Computed values

ordered MnS0.8Se0.2 (R3m, rhombohedral), in the Cd5S4Se lattice / PBE / net magnetization 2.50 Bohr magnetons per atom